Computed values

| crystal | space group | system | method | energy relative to the unstrained structure [meV atom⁻¹] | stress along the uniaxial loading direction (positive for tension) [GPa] |
|---|---|---|---|---|---|
| wurtzite GaSb | P63mc, no. 186 | -1.5% uniaxial deformation along [0001] | MACE-MPA-0+D3(BJ) (machine-learned potential) | 2.148 | -1.622 |